formula & system & functional & remark & ⁶⁹Ga quadrupole coupling constant [MHz] & local spin population from Voronoi analysis [electrons] \\
\hline
hexagonal GaN & complex of a manganese atom occupying a gallium lattice site and a nitrogen vacancy, charge +2, spin 3/2, about Cs symmetry, nucleus: Ga with 4 N at 1.93 to 1.98 Å, 3.08 Å from the atom with the most spin, mean of 2 alike & DD-PBE0 on HSE06 geometries & may be spin-contaminated & 10.8 & 0.008 \\